DFT results

At the r2SCAN level, Mg2Co2Sn in P4/mbm, No. 127 (remark: doubtful) shows a compression modulus of 77 GPa.

At the LDA level, BaPbO2 in P4/mmm (on the lattice of BaCaO2) shows a compression modulus of 135 GPa.

According to PBEsol, Ti3SiC in Cmcm, No. 63 has a compression modulus of 176 GPa.

According to PBEsol, NbMnNiAl in F-43m (on the lattice of NbMnIrAl) has a compression modulus of 153 GPa.